DFT results

When dissociative electron attachment to gas-phase Ru(CO)3(PF3) producing Ru(CO)2(PF3)⁻ and CO is calculated with r²SCAN-D4//ωB97X-D3(BJ) (remark: not checked against measurements), the thermochemical threshold at 0 K is -0.26 eV.

We ran LAK on r²SCAN geometries on a Zn atom (bonded to 4 O at 1.93 to 2.02 Å) in a-In–Ga–Zn–O with cation ratio In:Ga:Zn = 4:2:3 (defect-free, melt-quenched sample 6) (remark: such values missed their lab check; a learned potential made the glass; the sign means little, as η is near 1) and found that its ⁶⁷Zn C_Q is -14.1 MHz.

When surface-bound SiCl2CH3 on silicon-terminated TaSi2(10-12) is calculated with optB88-vdW//rev-vdW-DF2 (remark: the same calculation in rev-vdW-DF2 missed its lab check), the formation energy w.r.t. CH4(g) + SiH4(g) + HCl(g) + H2(g) is -2.34 eV.

When an O atom (bonded to H and C, and to Al of the surface) of intact adsorbed MeOH on bare, unpassivated (10-10) AlN (adsorbed at an areal density of 1.08/nm²) is calculated with HSE06 ΔSCF on r²SCAN+rVV10 geometries (remark: its lab check passed, but had no case like this; at best metastable, as a reacted form is lower), the oxygen 1s ionisation energy referred to the adsorbate-free surface's vacuum level after calibration against a single measured line is 539.88 eV.

When rutile-type TiO2 with 1 Sn substituted for Ti per 8 formula units (commensurately strained (110) film on IrO2, P1 structure, indexed on the ideal rutile cell with a ≤ b) is calculated with DFT-PBEsol (remark: not checked against measurements; undoped rutile TiO2 comes out much too soft; includes local shifts around the defects), the polar displacement parallel to a averaged over titanium sites is 0.031 Å, the average polar displacement of Ti along b is 0.005 Å and the mean polar off-centring of titanium along the c axis is 0.093 Å.

When the transition state of the gas-phase ligand exchange Ir(MeCp)(chd) + Al(CH3)3 → Ir(CH3)(chd) + Al(MeCp)(CH3)2 (singlet path, step 1 of 2; chd: 1,3-cyclohexadiene) is calculated with ωB97X-D3(BJ), the Al-C bond distance (bond that forms during the reaction) is 2.40 Å and the Mayer bond order for the aluminum–carbon bond established in the course of the reaction is 0.35.

We ran transition-state theory on HSE06-D3(BJ)//r²SCAN+rVV10 on the reaction O-H* + Ru(EtCp)2 → O-Ru(EtCp)* + EtCpH (Ru(EtCp)2 = bis(ethylcyclopentadienyl)ruthenium) on non-crystalline TiO2 with 4.1 surface OH groups per square nanometer (A = 1.46 nm², P = 10 Pa) (remark: r2SCAN+rVV10 missed its lab check on sticking probabilities; one patch of a glass that a learned potential made) and found that its log10(net TOF / s⁻¹) at 150 °C, without competing reactions is -13.8, its log10(net TOF / s⁻¹) at 250 °C, without competing reactions is -8.4, its log10(net TOF / s⁻¹) at 350 °C, without competing reactions is -6.3 and its log10(net TOF / s⁻¹) at 450 °C, without competing reactions is -5.1.

We ran DFT (LDA) on ferroelectric Pca21-phase Hf0.25Zr0.75O2 with uncompensated V_O (3.12% of O sites) (0 GPa, Zr24Hf8O62 quasirandom supercell, single configuration, single domain, 1-axis on the long axis, 3-axis on the polarization vector as defined from cubic fluorite) (remark: not checked against measurements) and found that its piezoelectric coefficient e33 is -2.07 C m⁻², its piezoelectric coefficient e31 is -1.12 C m⁻², its piezoelectric coefficient e32 is -1.57 C m⁻², its piezoelectric coefficient e15 is -0.18 C m⁻² and its piezoelectric coefficient e24 is 0.75 C m⁻².

We ran HSE06 + Boltzmann transport with a constant relaxation time on SrMgIn3 (I-4m2) (r2SCAN-relaxed structure) (remark: the same calculation in r2SCAN missed its lab check on Hall coefficients for a constant mean free path; so anisotropic that a polycrystal's value can lie far from the mean) and found that its initial slope dρ_H/dB of the ordinary Hall resistivity for B ∥ a at 295 K (negative if electron-like) is -0.174 ×10⁻¹⁰ m³/C, its ordinary Hall resistivity per unit field ρH/B at 295 K for weak B along c (negative for electron-like conduction) is -0.460 ×10⁻¹⁰ m³/C and its direction-averaged ordinary low-field Hall coefficient RH at 295 K (negative for electrons) is -0.269 ×10⁻¹⁰ m³/C.

We ran scalar-relativistic ωB97M-V on an isolated neutral O–P atom pair (lowest state found, E(AB) − E(A) − E(B)) (remark: not checked against measurements) and found that its E_int at R = 0.35 Å is 826.9 eV, its E_int at R = 0.4 Å is 585.2 eV, its E_int at R = 0.45 Å is 427.4 eV, its E_int at R = 0.5 Å is 321.6 eV, its E_int at R = 0.6 Å is 196.6 eV and its E_int at R = 0.7 Å is 122.7 eV.

When off-center substitutional F at the Al site in zirconium trialuminide (I4/mmm) (Al(4d) site in the D0_23 phase) is calculated with RPBE + defect scattering theory (remark: not checked against measurements), the direction-averaged residual resistivity per atomic percent in the dilute limit is 44.6 μΩ cm per at.%.

We ran B2GP-PLYP-D3(BJ)//ωB97X-D3(BJ) on the gas-phase dissociative ionization e⁻ + IrMeF3 → IrF3⁺ + CH3 + 2 e⁻ (remark: not checked against measurements; includes a large, rough spin-orbit shift; a ground state's spin is unsure) and found that its thermochemical threshold at 0 K is 12.87 eV.

When fluorinated α-Al2O3(0001), with 15.3 bridging F per nm², after replacing 2.9 O per nm² by 2 F each (1.37 nm² surface cell) is calculated with r²SCAN+rVV10 (remark: a rebuilt layer, which a real surface needn't reach; from a provisional projection), the mean F-Al ICOHP for added F bonded to 2 Al is -4.97 eV and the ⟨ICOBI⟩(F–Al), added F, CN_Al = 2 is 0.36.

When polar orthorhombic (Pca21) ZrO2 with Y on 6.25% of the cation sites, Ce on 3.12% of the cation sites and compensating vacancies on 1.56% of the O sites (stress-free, one quasi-random Zr29Y2CeO63 cell, uniform polarization reversal with the polar and spacer layers swapping roles) is calculated with DFT (r2SCAN) (remark: not checked against measurements), the ΔEsw (switching barrier) is 31.6 meV per formula unit, the energy of the switched state relative to the initial state, with the dopant sites unchanged is 18.8 meV per formula unit and the Ps along c (ΔP/2) is 43.1 μC cm⁻².

When the reaction Si2H6(g) → Si2H5* + H* (dissociative adsorption) at the two atoms of one dimer (bare Ge and bare Ge) on Si(001)-(2×1) with all other surface sites capped by H (2.36 nm² surface cell) is calculated with rev-vdW-DF2//r²SCAN+rVV10 (remark: not checked against measurements), the energy of adsorption before reaction, with negative values for bound states is -0.38 eV and the reaction energy from separated reactants to product is -1.59 eV.

We ran HSE06 on r²SCAN geometries on an O atom (bonded to 3 In and 1 Zn; 4.00 Å from the defect) at an O vacancy holding two H (charge +2; as one H on metal and a hydroxyl; the missing O was bonded to 3 In; nearest metals In at 2.1 Å, In at 2.1 Å, In at 2.3 Å, In at 3.4 Å and In at 3.6 Å) in amorphous In-Zn oxide (In:Zn = 5:1) (remark: such values missed their lab check; a learned potential made the glass; includes a lasting rearrangement of the glass) and found that its C_Q(¹⁷O) is -2.11 MHz.

We ran r²SCAN with semicore states on an O atom (bonded to 2 In and 2 Zn at 2.01 to 2.17 Å) in a-In–Ga–Zn–O with cation ratio In:Ga:Zn = 1:1:4 (defect-free, melt-quenched sample 3) (remark: such values missed their lab check; a learned potential made the glass) and found that its C_Q(¹⁷O) is -3.48 MHz.

When the reaction Co(CO)3(NO) → Co(CO)2(NO)* + CO on NH2/NH-terminated amorphous Si3N4 (4.3 NH2/nm², 4.3 NH/nm²) (1.16 nm² supercell) is calculated with r²SCAN+rVV10 (remark: one patch of a glass that a learned potential made; the slab has a lower form), the dTS(Co–N) of the bond formed in the reaction is 2.23 Å, the dTS(Co–C) of the bond cleaved in the reaction is 2.47 Å, the lower bound on the magnitude of the imaginary vibrational frequency at the transition state is 164 cm^-1 and the ZPE contribution to the energy of the transition state measured from the separated reactants is -0.02 eV.

We ran ωB97X-D3(BJ) on the reactant complex of the gas-phase reaction Ru(C2H5)Cp(CO) + Si(OH)2(OSiH3)2 → RuH(OSi(OH)(OSiH3)2)(C2H5)Cp(CO) (singlet; second reactant: a molecular model of a geminal silanol; surface modeled: silica) and found that its interatomic distance R(H-O) for the bond cleaved during the reaction is 0.98 Å, its Mayer bond order of the H–O bond broken in the reaction is 0.86, its Ru-H bond distance (bond that forms during the reaction) is 2.53 Å, its Mayer bond order for the ruthenium–hydrogen bond established in the course of the reaction is 0.04, its Ru-O bond distance (bond that forms during the reaction) is 3.49 Å and its Mayer bond order for the ruthenium–oxygen bond established in the course of the reaction is 0.00.

When ullmannite-type PdSbS (P2_13) (r2SCAN-relaxed structure) is calculated with PBEsol + Boltzmann transport with a constant mean free path (remark: not checked against measurements), the relative resistivity change in a transverse magnetic field (orbital effect, averaged over three axes, B times mean free path of 100 T nm) is 2.0 %, the relative resistivity change in a transverse magnetic field (orbital effect, averaged over three axes, B times mean free path of 1000 T nm) is 68 %, the three-axis-averaged longitudinal orbital magnetoresistance at Bλ = 100 T·nm is 0.76 % and the three-axis-averaged longitudinal orbital magnetoresistance at Bλ = 1000 T·nm is 19 %.

We ran r²SCAN + transition-state theory on oxygen vacancy in amorphous In–Ga–O (In:Ga = 1:1) (realization no. 8 of the 180-atom cell) (remark: a learned potential made the glass; not checked against measurements) and found that its lg(D / cm² s⁻¹) at 100 °C, Fermi level at EC, with trapping at charge 0 is -21.9, its lg(D / cm² s⁻¹) at 200 °C, Fermi level at EC, with trapping at charge 0 is -17.4, its lg(D / cm² s⁻¹) at 300 °C, Fermi level at EC, with trapping at charge 0 is -14.6 and its lg(D / cm² s⁻¹) at 400 °C, Fermi level at EC, with trapping at charge 0 is -12.7.

When the aqueous cleavage of the Si-Ge bond of SiH2(GeH3)-GeH3 (a cluster model of SiGe) by HO2⁻ (keeping its O-O bond) (3 further explicit waters, etchant at 1 mol/L, associative path) is calculated with r²SCAN-D4/SMD//B3LYP-D4 (remark: this method missed its lab check; the change with temperature is unreliable; ωB97M-V's barriers for Ge and SiGe are far above those from measured etch rates), the log10(k_Eyring/s⁻¹) per bond at 80 °C with 1 mol/L etchant is 5.1.

We ran PBE0-D3(BJ) on the gas-phase reaction Ta(NtBu)(OtBu)3 → Ta(NtBu)(OtBu)2 + OtBu and found that its r(Ta-O), leaving ligand, reactant geometry is 1.893 Å, its total bond order to the leaving ligand (Wiberg-Mayer analysis) is 0.94, its relaxed force constant of the breaking bond is 395 N/m, its q_Bader(LG), reactant (LG = leaving group) is -0.61 e and its electronic dissociation energy to unrelaxed fragments is 506 kJ/mol.

We ran r²SCAN on r²SCAN+rVV10 geometries on an S atom (bonded to H and C, and to Mo of the surface) of intact adsorbed BuSH on Mo(110), with half a layer of O in threefold hollows (2×1) (coverage 0.89 per nm²) (remark: at best metastable, as a reacted form is lower) and found that its ground-state Bader charge of S is -0.06 e, its net Bader charge of the core-ionized sulfur atom, core-hole charge included is -0.15 e and its gain in QTAIM electron population of the adsorbate due to the core hole (exaggerates the charge transfer) is 0.54.

When the reaction [C4H10O3P]* + Ru(tmm)(CO)3 → [C4H10O3P]Ru(tmm)(CO)2* + CO (Ru(tmm)(CO)3 = tricarbonyl(trimethylenemethane)ruthenium) at a full inhibitor layer of butylphosphonic acid (bound by BuPO3H2 + OH* → PC4H10O3* + H2O; 5.6 per nm²) on Cu2O(100) with a bridging OH density of 5.6 nm⁻², as a model of the native oxide on Cu (1.43 nm² supercell) is calculated with optB88-vdW//r²SCAN+rVV10 (remark: not checked against measurements; from a constrained structure, not a true saddle), the ΔETS (vs. separated reactants) is 6.44 eV and the activation energy from the adsorbed state is 6.93 eV.

We ran DFT (r2SCAN) on a-In-Zn-O (In:Zn = 2:1) containing an H_i defect (charge -1, H bonded to an O whose In neighbours lie at 2.07 and 2.09 Å, next O at 1.57 Å from the H) (remark: a learned potential made the glass; this method's wavenumbers just missed their lab check) and found that its harmonic O-H stretching frequency is 2920 cm^-1, its O-H bond length is 1.002 Å and its Bader charge of H is 0.61 e.

When the reaction [CO2]H* + RuO4 → [CO2]ORuO2(OH)* at a full inhibitor layer of HCOOH (bound by HCOOH → CHO2* + ½ H2; 6.7 per nm²) on bare Cu(111) (1.48 nm² cell, gas at 10 Pa) is calculated with transition-state theory on r²SCAN+rVV10 (remark: not checked against measurements; with estimated vibrations), the Arrhenius Ea of the reaction from the adsorbed state at 250 °C is 1.23 eV, the log10 A (s⁻¹), reaction from the adsorbed state, 250 °C is 13.2, the log10 of the forward rate constant from the adsorbed state (s⁻¹) at 250 °C is 1.3, the log10 of the reverse rate constant in s⁻¹ at 250 °C is -2.2 and the log10 of the reactive sticking coefficient at 250 °C is -0.6.

When a hole-induced peroxide defect (self-trapped holes, net charge +2) in underdense amorphous InGaZnO4 (4.75 g/cm³) (on atoms up to a few Å from a valence-band-edge O atom initially bound to Zn at 1.91 and 1.98 Å and to In at 2.06 Å, Fermi energy at the conduction band edge, with respect to the perfect film) is calculated with hybrid DFT (HSE06) (remark: a learned potential made the glass; not checked against measurements, and a related check on crystals missed; one site in one model), the energy required to form the defect in charge state +2 is 3.98 eV.

When the Zr_Si–v_Si pair in quartz (silica) (P3_221) (charge 0, atom: O with 2 O at 1.44 to 1.48 Å and 1 Zr at 2.47 Å, part of the defect) is calculated with DFT (r2SCAN), the ground-state Bader charge of O is -0.13 e and the Bader charge difference Δq of O (defective minus pristine crystal) is 1.49 e.

When gadolinium and tantalum co-doped HfO2, antipolar orthorhombic phase (Pbca), at 3.12% and 3.12% of cation sites, respectively (fully relaxed, single Hf30GdTaO64 SQS) is calculated with r²SCAN+rVV10, the ECN of Gd is 6.9, the average bond distance of Gd to its bonded neighbors is 2.287 Å, the ECN of Hf is 6.8, the average bond distance of Hf to its bonded neighbors is 2.134 Å, the ECN of Ta is 6.7 and the average bond distance of Ta to its bonded neighbors is 2.050 Å.

We ran rev-vdW-DF2 on a 4-layer stack of H-MoTe2 in AbA BaB AbA BaB stacking (anion positions in capital letters, lowest atomic plane first) (remark: not checked against measurements) and found that its average electrostatic potential at the atoms of layer 2 relative to those of layer 1 (layers numbered from the bottom) is 9.4 mV, its average electrostatic potential at the atoms of layer 3 relative to those of layer 2 (layers numbered from the bottom) is 0.0 mV and its average electrostatic potential at the atoms of layer 4 relative to those of layer 3 (layers numbered from the bottom) is -9.4 mV.

When the surface reaction Ti(HI)NI3_ads → TiNI3_ads + HI_ads at the N/Ti-terminated (100) surface of TiN is calculated with r²SCAN+rVV10//rev-vdW-DF2 (remark: this method puts whole depositions too far uphill), the reaction energy with each species adsorbed separately is -0.13 eV.